At the DFT (PBEsol) level, a Hf_Al center in alpha-alumina (in the q = +1 charge state) shows a separation between the hafnium atom and each of its 3 nearest oxygen atoms of 1.97 Å, a radial force constant k_r between Hf and each of its 3 nearest O neighbours of 15.9 eV/Å², a Hf–O distance (4th to 6th nearest O atoms) of 2.11 Å and a bond-stretching force constant k between Hf and its 4th through 6th closest O atoms of 5.6 eV/Å².

At the hybrid DFT (HSE06) level, a Hf_In center in bixbyite indium oxide (space group Ia-3) (In(C2) site, q = +1) shows a separation between the hafnium atom and each of its 2 nearest oxygen atoms of 2.05 Å, a radial force constant k_r between Hf and each of its 2 nearest O neighbours of 7.2 eV/Å², a 3rd to 4th shortest Hf–O interatomic distance of 2.08 Å, a spring constant for stretching between hafnium and the 3rd to 4th closest oxygen atoms of 6.6 eV/Å², a Hf–O distance (5th to 6th nearest O atoms) of 2.16 Å and a bond-stretching force constant k between Hf and its 5th through 6th closest O atoms of 3.3 eV/Å².

According to DFT (PBEsol), a Hf_Ge center in argutite (germanium dioxide) (zero net charge) has a separation between the hafnium atom and each of its 4 nearest oxygen atoms of 2.02 Å, a radial force constant k_r between Hf and each of its 4 nearest O neighbours of 10.3 eV/Å², a Hf–O distance (5th to 6th nearest O atoms) of 2.03 Å and a bond-stretching force constant k between Hf and its 5th through 6th closest O atoms of 9.1 eV/Å².

According to DFT (PBEsol), Hf on Ga's site in β-Ga2O3 (space group C2/m) (octahedral Ga site, charge +1) has a separation between the hafnium atom and each of its 2 nearest oxygen atoms of 2.01 Å, a radial force constant k_r between Hf and each of its 2 nearest O neighbours of 11.5 eV/Å², a separation between hafnium and its 3rd closest neighbouring oxygen atom of 2.02 Å, a spring constant for stretching between hafnium and the 3rd closest oxygen atom of 10.3 eV/Å², a Hf–O distance (4th nearest O atom) of 2.10 Å and a spring constant along the line from hafnium to the 4th closest oxygen atom of 6.1 eV/Å².

According to hybrid DFT (HSE06), monoclinic hafnium oxide (space group P21/c) has a nearest-neighbor Hf–O distance of 2.03 Å, a spring constant for stretching between hafnium and the closest oxygen atom of 7.2 eV/Å², a Hf–O distance to the 2nd nearest O atom of 2.04 Å, a bond-stretching force constant between hafnium and its 2nd closest oxygen atom of 6.5 eV/Å², a 3rd to 4th shortest Hf–O interatomic distance of 2.12 Å and a spring constant for stretching between hafnium and the 3rd to 4th closest oxygen atoms of 4.0 eV/Å².

At the DFT (PBEsol) level, a Hf_Mg center in rock-salt magnesium oxide (in the q = +2 charge state) shows a separation between the hafnium atom and each of its 6 nearest oxygen atoms of 2.07 Å and a radial force constant k_r between Hf and each of its 6 nearest O neighbours of 6.8 eV/Å².